Q: What does PBE give for BiSbS3 (Immm)?
A: The theoretical bandgap is 0.00 eV.

Task: estimate the PBE result for NaLaPb2O6 (P4/mmm).
Answer: theoretical bandgap 0.00 eV

Q: What does MS2 give for cubic N4Si3?
A: The theoretical bandgap is 3.87 eV.
Measurements on N4Si3 (Fd-3m) find a band gap of 5.05 eV (γ, spinel, direct).

Task: estimate the HSE06 result for ordered PbHf0.5Ti0.5O3 (P4mm, No. 99).
Answer: theoretical bandgap 3.74 eV